Compound	Functional	Calculated minimum direct energy gap [eV]
cubic potassium hexabromostannate	PBE0@PBE	2.994